Simulation summary

formula & space group & method & remark & result \\
\hline
tetragonal TiCuGaGe & #129 & DFT-r2SCAN & - & shear modulus 73.5 GPa; Young's modulus 184 GPa; Poisson ratio 0.25; density 7.14 g/cm³; hydrostatic bulk modulus 122 GPa; universal anisotropy index 0.27 \\
SrZnSn(PO4)2 & P-1 & DFT-r2SCAN & - & elastic constant (C45) 4.5 GPa; elastic constant (C46) -3.0 GPa; elastic constant (C56) -8.7 GPa \\
tetragonal Sr$_{2}$Mg$_{4}$InSn$_{3}$ & #115 & DFT-r2SCAN & - & electrons per atom (filled shells, Sn 5p) 4.2; band centre from the Fermi level (filled shells, Sn 5p) -2.04 eV \\
Ba2Ag2Au4Al & I4/mmm & DFT-r2SCAN & - & computed band gap with spin-orbit coupling 0.00 eV \\
monoclinic Cs$_{6}$SI$_{2}$Br$_{2}$ & #12 & r2SCAN+rVV10 & - & electron mass (at 7° from [101]) 0.55 m_e; electron mass (across that direction) 0.51 m_e \\
orthorhombic YPdSn$_{3}$ & #65 & DFT-r2SCAN & - & mean interband ε2 from 800 to 2500 nm 29 \\
tetragonal Ce$_{2}$PaO$_{4}$Se & #123 & r2SCAN+U & - & formation energy -3.6 eV/atom \\
rhombohedral Sc$_{4}$Pd$_{2}$ZnGa & #166 & DFT-r2SCAN & - & volume 18 Å³/atom \\
rhombohedral Tl$_{6}$MoO$_{12}$ & #148 & DFT-r2SCAN & - & mean Bader charge (Tl) 1.67 e; mean Bader charge (Mo) 2.88 e; mean Bader charge (O) -1.08 e \\
tetragonal Ni$_{9}$In$_{2}$Sb & #123 & DFT-r2SCAN & - & mean Bader charge (Ni) -0.16 e; mean Bader charge (In) 0.54 e; mean Bader charge (Sb) 0.35 e \\
tetragonal Sr$_{2}$Sc$_{2}$Ge$_{2}$O & #139 & DFT-r2SCAN & - & shear modulus 48.6 GPa; Young's modulus 115 GPa; Poisson ratio 0.19; density 4.48 g/cm³; hydrostatic bulk modulus 58.9 GPa; universal anisotropy index 0.56 \\
K2PrNdSe4 & P2/m & r2SCAN+rVV10 & - & mean Bader charge (K) 0.80 e; mean Bader charge (Pr) 1.90 e; mean Bader charge (Nd) 1.89 e; mean Bader charge (Se) -1.35 e \\
AcPt$_{2}$Sr & Amm2, No. 38 & DFT-r2SCAN & - & mean Bader basin volume (Sr) 18.7 Å³; mean Bader basin volume (Ac) 25.9 Å³; mean Bader basin volume (Pt) 31.6 Å³ \\
triclinic TmWO$_{4}$Br & #2 & DFT-r2SCAN & - & electron density of states mass 1.7 m_e; effective density of conduction states at 300 K 5.5e+19 per cm³; distance to the next conduction band 0.14 eV; hole mass 1.1 m_e; hole density of states mass 5.8 m_e; effective density of valence states at 300 K 3.5e+20 per cm³ \\
ScCrRh4Al2 & P4/mmm & DFT-r2SCAN & - & plasma frequency 1.51 eV; rms Fermi velocity 1.61 ×10⁵ m/s; resistivity times mean free path 42.8 ×10⁻¹⁶ Ω m²; lowest plasma frequency 1.29 eV; highest plasma frequency 1.62 eV; resistivity times mean free path along best axis 40.4 ×10⁻¹⁶ Ω m² \\
Ba2IrSbN & P4/mmm & r2SCAN+rVV10 & - & interband ε2 (0.5 eV) 25; interband ε2 (0.75 eV) 15; interband ε2 (1 eV) 11; interband ε2 (1.25 eV) 8.4; interband ε2 (1.5 eV) 6.7; interband ε2 (2 eV) 4.3 \\
monoclinic RhPt$_{2}$Cu$_{8}$ & #12 & DFT-r2SCAN & - & permittivity at 633 nm (ε1) -11; permittivity at 633 nm (ε2) 21 \\
CsFe2S3 & Cmcm & r2SCAN+rVV10 & - & electron effective mass 17.00 m_e \\
LiYCl4 & I41/a & r2SCAN + spin-orbit coupling & - & r2SCAN gap with the coupling 5.00 eV \\
MnFe2InC & C2/m & DFT-r2SCAN & - & nearest neighbours (Fe–C) 1.98 Å; nearest neighbours (Mn–C) 2.02 Å; nearest neighbours (Mn–In) 2.73 Å \\
quadruple perovskite CeCu3Cr4O12 & - & r2SCAN+U & - & magnetic moment 0.0 μB/atom \\
monoclinic Pu$_{2}$Cl$_{2}$F$_{3}$ & #12 & DFT-r2SCAN & - & electron density of states mass 21 m_e; effective density of conduction states at 300 K 2.5e+21 per cm³; distance to the next conduction band of its spin 0.00 eV; hole mass 21 m_e; hole density of states mass 18 m_e; effective density of valence states at 300 K 2e+21 per cm³ \\
CaMnGe & P4/nmm & DFT-r2SCAN & - & mean Bader charge (Ca) 1.36 e; mean Bader charge (Mn) 0.42 e; mean Bader charge (Ge) -1.78 e \\
hexagonal Pt$_{2}$SnSb & #187 & DFT-r2SCAN & - & states at the Fermi level 0.36 per eV per atom \\
CaY & P-3m1 & DFT-r2SCAN & - & plasma frequency 1.87 eV; rms Fermi velocity 2.61 ×10⁵ m/s; resistivity times mean free path 39.0 ×10⁻¹⁶ Ω m²; lowest plasma frequency 1.68 eV; highest plasma frequency 1.96 eV; resistivity times mean free path along best axis 36.1 ×10⁻¹⁶ Ω m² \\
monoclinic Ni$_{3}$Cu$_{4}$Zn$_{2}$ & #12 & DFT-r2SCAN & - & states at the Fermi level per eV per atom of its element (Ni 3d) 0.85; states at the Fermi level per eV per atom of its element (Cu 3d) 0.12; states at the Fermi level per eV per atom of its element (Zn 3d) 0.012 \\
tetragonal LaAu$_{2}$Zn$_{2}$ & #129 & DFT-r2SCAN & elastically unstable & elastic constant (C11) 119 GPa; elastic constant (C12) 65.5 GPa; elastic constant (C13) 91.5 GPa; elastic constant (C33) 106 GPa; elastic constant (C44) 13.0 GPa; elastic constant (C66) -7.8 GPa \\
tetragonal WPd$_{12}$Ga$_{3}$ & #123 & DFT-r2SCAN & - & permittivity at 633 nm (ε1) -6.0; permittivity at 633 nm (ε2) 35 \\
monoclinic SrYMnSe$_{4}$ & #11 & r2SCAN+rVV10 shifted to the HSE06 gap & - & refractive index at 589 nm (along b) 1.07; refractive index at 589 nm (perpendicular to the ab plane) 2.81; refractive index at 589 nm (along a) 3.10 \\
hexagonal La$_{2}$Pd$_{2}$GeP & #187 & DFT-r2SCAN & - & electrons per atom (filled shells, La 5d) 1.9; band centre from the Fermi level (filled shells, La 5d) -2.48 eV; electrons per atom (filled shells, La 4f) 0.2; band centre from the Fermi level (filled shells, La 4f) -1.66 eV; electrons per atom (filled shells, Pd 4d) 9.2; band centre from the Fermi level (filled shells, Pd 4d) -3.22 eV \\
monoclinic Ba$_{2}$PdCu & #11 & DFT-r2SCAN & - & interband ε2 (0.5 eV) 13; interband ε2 (0.75 eV) 12; interband ε2 (1 eV) 16; interband ε2 (1.25 eV) 17; interband ε2 (1.5 eV) 15; interband ε2 (2 eV) 11 \\
hexagonal YZr$_{3}$ & #187 & DFT-r2SCAN & - & electrons per atom (filled shells, Y 4d) 2.2; band centre from the Fermi level (filled shells, Y 4d) -1.14 eV; electrons per atom (filled shells, Zr 4d) 3.0; band centre from the Fermi level (filled shells, Zr 4d) -1.34 eV \\